Calculated properties

[LDA] Mg2 O3 Zn1 (space group P-3m1), ε_biax = +1.2% in the (0001) plane: static εr = 14
[PBEsol] La2 O6 Pb1 Zr1 (space group R-3): static εr = 41
[PBE] Br4 Cs1 K1 Pd1 (space group Pmmm): static εr = 6
[PBEsol] γ-CuI (remark: doubtful): static εr = 8 [expt.: static permittivity 6.5]